DFT results

Co9PdV2 [P4/mmm] by r2SCAN => intraband plasma frequency 3.64 eV, Fermi velocity vF (rms) 2.58 ×10⁵ m/s, λ × ρ0 11.2 ×10⁻¹⁶ Ω m², smallest principal plasma frequency 3.17 eV, max. plasma freq. 3.85 eV, ρ × λ (best axis) 9.90 ×10⁻¹⁶ Ω m²